Simulation summary

| Formula | Space group | Case | Functional | Remark | Result |
|---|---|---|---|---|---|
| a free-standing (001) film of 8 cation layers cut from polar orthorhombic (Pca21) ZrO2 | - | polar axis c, bare, faces named by its polarization as cut | r2SCAN on r2SCAN+rVV10 geometries | not checked against measurements; the film left that phase as it relaxed, and what it became depends on the search | E_vac(P+ face) − E_vac(P− face) 0.00 eV |
| GaF3(01-12) at its fivefold site | - | reaction Ga* + 3 F* + 2 Htfac(g) → Ga vacancy + GaF(tfac)2(g) + 2 HF(g) (tfac = trifluoroacetylacetonate) at a top Ga atom (originally bonded to 5 F), 2.01 nm² cell | r2SCAN+rVV10 | this method missed its lab check on which materials etch | overall reaction energy, normalized per atom removed 3.69 eV |
| amorphous In-Ga-Zn oxide (In:Ga:Zn = 2:1:2) | - | Ga atom (bonded to 5 O; 3.83 Å from the defect) at an O vacancy holding one H (charge -1; as H on metal; the missing O was bonded to 2 In and 2 Zn; nearest metals In at 2.0 Å, Zn at 2.0 Å, In at 2.1 Å, Zn at 2.3 Å and Ga at 3.4 Å) | LAK on r2SCAN geometries | such values missed their lab check; a learned potential made the glass; it may ionize in a larger cell; metals trap two of the electrons, and in HSE06 such forms are almost never as stable as charge +1; the sign means little, as η is near 1 | ⁷¹Ga quadrupolar coupling constant C_Q -15.9 MHz |
| rutile titanium dioxide | - | pair made of a substitutional fluorine impurity at the oxygen site and a substitutional fluorine impurity at the oxygen site, charge +1, spin 1/2, about C1 symmetry, nucleus: O with 3 Ti at 1.88 to 2.03 Å, 2.03 Å from the atom with the most spin | HSE06 | this charge is never the stable one; the sign means little, as η is near 1 | quadrupolar coupling constant χ of oxygen-17 1.27 MHz; quadrupolar asymmetry parameter ηQ 0.93 |
| amorphous indium gallium zinc oxide with an atomic ratio of In:Ga:Zn = 10:1:1 | - | In atom (bonded to 5 O; 3.44 Å from the defect) at an O vacancy holding one H (charge +1; as H on metal; the missing O was bonded to 3 In and 1 Ga; nearest metals Ga at 1.8 Å, In at 2.2 Å, In at 2.5 Å, In at 2.8 Å and In at 3.6 Å) | r2SCAN | not checked against measurements; a learned potential made the glass; the structure isn't a minimum in HSE06; without the cell's charged background, about 0.2 eV higher per unit of positive charge; with the core hole its sign may differ | In 1s BE shift (initial state only) vs. mean In BE of the defect-free film -0.16 eV; ΔEB(In 1s, initial state) with respect to the same site in the defect-free cell 0.00 eV |
| 4H-SiC | P63mc | Mg on Si's site next to P on C's site, 4H polytype, charge 0, spin 1/2, on the quasi-cubic site of C and the quasi-cubic site of Si, about Cs symmetry, nucleus: C with 4 Si at 1.88 to 1.90 Å, 2.83 Å from the atom with the most spin, mean of 2 alike | PBEsol on HSE06 geometries | - | carbon-13 contact hyperfine coupling 7.43 MHz; axial component b of the carbon-13 hyperfine tensor (A∥ = a + 2b) 6.67 MHz; spin-up minus spin-down electron count in the atom's Voronoi cell 0.061 electrons |
| reaction HI* → H* + I* on Al/Rh-terminated RhAl(110) precovered with 4.9 I per nm² | - | 1.01 nm² cell | harmonic transition-state theory on rev-vdW-DF2 | this method missed its lab check on clean surfaces' barriers; an adsorbed state may be short-lived; a lower path, on which other bonds change too, may exist | log10 of the forward rate constant in s⁻¹ at 200 °C 9.2; log10 of the forward rate constant in s⁻¹ at 300 °C 9.8; log10 of the forward rate constant in s⁻¹ at 400 °C 10.1 |
| ferroelectric Pca2_1 ZrO2(001) film sandwiched between Mo(110) electrodes under short-circuit conditions | - | 8 cation planes thick, bcc Mo strained to fit the film, abrupt single-domain model, polarization counted from cubic fluorite, with 1/2 O removed for each outermost cation at its top interface, at the bottom electrode | TASK on r2SCAN+rVV10 geometries | the same calculation in r2SCAN+rVV10 missed its lab check; includes any change in the interface's bonding | ferroelectric modulation of the electron barrier height (polarisation away from minus towards the electrode) -0.03 eV |
| Ta_Ti in C49-TiSi2(021) (Si termination, site depth 4.2 Å) | - | axes a < c < b | rev-vdW-DF2 | this method missed its lab check on pure metals; the real surface would probably be partly covered by its own adatoms | substitution energy of Ta for Ti relative to bulk Ta and bulk Ti 0.54 eV; E_seg (vs. equivalent site 4.5 Å deep, negative when this site is preferred) -0.07 eV |
| gaseous NiCl2(NHMe2) | - | name: dichloro(dimethylamine)nickel | binary-encounter-Bethe (BEB) theory on G0W0 levels//ωB97X-D3(BJ) | not checked against measurements | k_ion (Maxwellian electrons, kBT = 2 eV) 3.7e-16 m³/s; k_ion (Maxwellian electrons, kBT = 3 eV) 3.2e-15 m³/s; k_ion (Maxwellian electrons, kBT = 5 eV) 2.2e-14 m³/s; k_ion (Maxwellian electrons, kBT = 10 eV) 1.2e-13 m³/s |
| Zn2SnO4 (P4122) with Ga on 3.12% of the Zn sites (7.7×10²⁰ cm⁻³) | - | periodic array of neutral dopants, site beside 6 O, at the undoped r2SCAN lattice, site symmetry 2, no spin-orbit coupling | LAK on r2SCAN geometries | the same calculation in HSE06 missed its lab check; another form is close in energy, and other methods may prefer it | calculated doping-induced change in the separation of the host-like conduction and valence band edges -0.048 eV |
| thermal ALD of Ru on Ru(10-11) using Ru(acac)2(CO)2 and Al(CH3)3 | - | doses: 10 Pa for 2 s then 100 Pa for 10 s, with 5 s purges, acac: acetylacetonate | a mean-field microkinetic model on rev-vdW-DF2 (worse than guessing on published processes) | this model missed its lab check; the precursor already loosens a ligand as it lands; the model has no sink for the precursor's carbon, so any that stays limits growth; no growth of Ru, with solid Al2O3 favoured; that may be false, as this functional puts deposition too far uphill | net GPC (Ru, 100 °C) 0.00 atoms/nm² |